DFT results

crystal; system; theory; remark; infrared intensity (per cell, field normal to the surface) [km/mol]
amorphous SiO2 with 4.1 OH per nm²; "band of the antisymmetric Si-O stretch of O bonded to two Si (mixed with the O-C stretch of CH3 bonded to O; one mode per cell) at the reacting site after the step O-H* + SiPh(OMe)3 → O-SiPh(OMe)2* + MeOH, 1.5 nm² cell"; r²SCAN+rVV10; "not checked against measurements; one small patch, and a learned potential made the glass; the product may have lower forms"; 230